Calculated properties

We ran r2SCAN+rVV10 on m-ZrO2(-111) with 4.5 bridging OH nm⁻², after F substitution of 1.5 OH nm⁻² (A = 1.33 nm² per surface cell) and found that its shift of the vacuum level from the unmodified surface, relative to the potential deep in the slab is 0.14 eV.
When an O atom (neighbours In at 2.15 Å (which has 5 O), In at 2.19 Å (5 O), In at 2.23 Å (5 O), In at 2.62 Å (5 O); 1.94 Å from the defect) at an O vacancy (charge 0; the missing O was bonded to 4 In; nearest metals In at 2.0 Å, In at 2.1 Å, In at 2.3 Å, In at 2.4 Å and In at 3.5 Å) in amorphous In-Zn oxide (In:Zn = 5:1) is calculated with r2SCAN ΔSCF (remark: not checked against measurements; a learned potential made the glass; it may ionize in a larger cell), the ΔE_B(O 1s) with respect to the pristine-film O average is 0.18 eV.
When a Zn atom (bonded to 4 O; 3.49 Å from the defect) at an O vacancy holding one H (charge +1; as H on metal; the missing O was bonded to 2 Ga and 1 Zn; nearest metals Ga at 1.7 Å, Zn at 1.8 Å, Ga at 2.1 Å, Zn at 3.6 Å and In at 3.6 Å) in InGaZnO4 (amorphous, quench rate = 3 K/ps) is calculated with r²SCAN (remark: such values missed their lab check; a learned potential made the glass; includes a lasting rearrangement of the glass), the ⁶⁷Zn NMR quadrupolar coupling parameter C_Q is 26.8 MHz and the quadrupolar asymmetry is 0.43.
When the reaction Al(hfac)(CH3)2* → Al(hfac)(CH3)* + CH3* on Ru(0001) (hfac: hexafluoroacetylacetonate) is calculated with optB88-vdW//rev-vdW-DF2 (remark: the same calculation in rev-vdW-DF2 missed its lab check), the energy barrier for the surface reaction from the adsorbed initial state is 0.12 eV and the apparent activation energy relative to the gas-phase reactant is -2.62 eV.
We ran r2SCAN+rVV10 with HSE06 band edges on Ru on B's site in h-BN [P63/mmc] (remark: less sure for a partly filled d or f shell; the host's gap may be too narrow) and found that its E(0/1+) - E_VBM is 2.02 eV, its E_CBM - E(0/1+) is 3.50 eV, its E(1-/0) - E_VBM is 3.32 eV, its E_CBM - E(1-/0) is 2.19 eV, its E(2-/1-) - E_VBM is 5.17 eV and its E_CBM - E(2-/1-) is 0.35 eV.
We ran LDA on HfO2 in the tetragonal P42/nmc structure with Ba replacing 3.12% of the cations, charge-balanced by vacancies on 1.56% of the O sites (ε_xx = ε_yy = +2% referred to the polar phase's (001) plane, this phase's own lowest-energy orientation, one SQS realization, Hf31BaO63) (remark: not checked against measurements; the tetragonal cell is distorted, and is tetragonal only on average) and found that its average ion-clamped dielectric constant ε_∞ is 5.09.
We ran r²SCAN on a Ga atom (neighbours O at 1.80, 1.82 and 1.87 Å; H at 1.69 Å; nearest metal Zn at 3.08 Å; 1.69 Å from the defect) at an O vacancy holding two H (charge +2; as one H on metal and a hydroxyl; the missing O was bonded to 2 Ga and 1 Zn; nearest metals Ga at 1.8 Å, Ga at 1.9 Å, Zn at 2.3 Å, Zn at 2.7 Å and Zn at 3.6 Å) in amorphous GaZnO_x (Ga/Zn = 1/2) (remark: such values missed their lab check; a learned potential made the glass) and found that its NQCC C_Q for Ga-71 is 19.5 MHz and its quadrupolar asymmetry is 0.62.
When C-site Ir in beta-silicon carbide (1×10²⁰ cm⁻³ of defects in the +1 charge state, neglecting phonon-carrier scattering) is calculated with PBEsol (partly with r2SCAN force constants) + T-matrix and Boltzmann transport (remark: the same calculation in r2SCAN missed its lab check on dopants that give free carriers; the defect's scattering is probably a little low; from a small supercell, whose images affect the defect strongly), the ⟨τ_ph-def⁻¹⟩ at 2 THz (IFC perturbation only) is 0.14 ns⁻¹, the ⟨τ_ph-def⁻¹⟩ at 3 THz (IFC perturbation only) is 0.81 ns⁻¹, the ⟨τ_ph-def⁻¹⟩ at 4 THz (IFC perturbation only) is 3.4 ns⁻¹, the ⟨τ_ph-def⁻¹⟩ at 6 THz (IFC perturbation only) is 210 ns⁻¹, the ⟨τ_ph-def⁻¹⟩ at 8 THz (IFC perturbation only) is 130 ns⁻¹ and the ⟨τ_ph-def⁻¹⟩ at 12 THz (IFC perturbation only) is 81 ns⁻¹.
We ran ωB97M(2)//PBE0-D3(BJ) on the gas-phase reaction Cd(OtBu)2 → Cd(OH)(OtBu) + Me2C=CH2 (remark: not checked against measurements) and found that its heat of reaction at 298 K (ΔH, negative if exothermic) is 65.3 kJ/mol.
When the reaction O-H* + Sn(tBu)(NMe2)3 → O-Sn(tBu)(NMe2)2* + HNMe2 (first ligand exchange) on hydroxylated wurtzite ZnO(0001), with 5.6 bridging OH per nm² (1.08 nm² cell) is calculated with r2SCAN+rVV10 (remark: the polar slab has an unscreened field), the bond distance of the new Sn-O bond in the product state is 1.98 Å.
When the etch step (*N)2(*NH)Si(OH) + HF(g) + NH3(g) → (*N)2SiF(OH)···*NH2 + NH3(g) (HF adding across the Si-N back bond (to *NH), with NH3 as the proton's relay) on (0001)-oriented β-Si3N4 covered by OH and NH species at respective areal densities of 6.0 and 6.0 per nm² (1.50 nm² slab model) is calculated with r2SCAN+rVV10 (remark: one edge is a state of the slab's back; the surface is metastable, as it has a lower form), the energy of the highest occupied state of the initial slab, referenced to vacuum is -6.62 eV, the position of the slab's lowest empty level prior to reaction, with the vacuum level set to zero is -1.99 eV, the vacuum-referenced energy of the slab's highest occupied state after reaction and desorption of any volatile product is -6.19 eV and the vacuum-referenced energy of the slab's lowest unoccupied state after reaction and desorption of any volatile product is -1.56 eV.
We ran transition-state theory on ωB97M-V//r2SCAN+rVV10 on the reaction Hf-O-H* + TiCl4 → Hf-O-TiCl3* + HCl (next cycle's ligand exchange; following O-H* + HfCl4 → O-HfCl3* + HCl and then O-HfCl3* + H2O → O-HfCl2(OH)* + HCl and then O-HfCl2(OH)* + H2O → O-HfCl(OH)2* + HCl and then O-HfCl(OH)2* + H2O → O-Hf(OH)3* + HCl; the grafted Hf is bonded to one O and one OH of the surface) on hydroxylated (101) surface of α-cristobalite SiO2, 4.9 OH nm⁻², all single silanols (lateral cell area of 1.63 nm²) (remark: r2SCAN+rVV10 missed its lab check on barriers; a lower path may exist; other bonds change too; the products lie above the transition state) and found that its decadic logarithm of the rate per available site in 1/s, from the gas phase over the barrier, at 1 Torr and 200 °C is 4.2, its decadic logarithm of the rate per available site in 1/s, from the gas phase over the barrier, at 1 Torr and 300 °C is 3.6 and its decadic logarithm of the rate per available site in 1/s, from the gas phase over the barrier, at 1 Torr and 400 °C is 3.3.
We ran r2SCAN + Landauer transport on the Σ67 (972)[-111] symmetric tilt grain boundary in fcc Al (remark: this method missed its lab check) and found that its RA is 0.375 fΩ m², its mean electron reflectance is 34.1 % and its G/A (Landauer) is 0.9090 ×10¹⁵ S/m².
When Cu5Sn2S7 [C2] (r2SCAN structure, axes b < c < a) is calculated with LAK, the ρ_0λ from the directionally averaged conductivity in the constant-mean-free-path approximation is 36.5 ×10⁻¹⁶ Ω m².
We ran RPBE//rev-vdW-DF2 on SiH3I* on Si-terminated C54-TiSi2(111) (remark: the same calculation in rev-vdW-DF2 missed its lab check; a pose with a barely broken bond is lower; some starts fell apart, so it may be short-lived) and found that its E_ads (negative if bound) is 0.16 eV and its formation energy w.r.t. SiH4(g) + HI(g) + H2(g) is -0.46 eV.
When the reaction SiH2(g) → SiH2* (addition to dangling bonds; the Si atom bridges the two sites) at two bonded surface atoms (bare Ge and bare Ge) on H-covered Ge(110) surface, apart from the reacting sites (lateral cell area of 1.36 nm²) is calculated with RPBE//r2SCAN+rVV10 (remark: not checked against measurements; a structure isn't fully relaxed), the energy of reaction, from isolated reactants to product is -1.93 eV.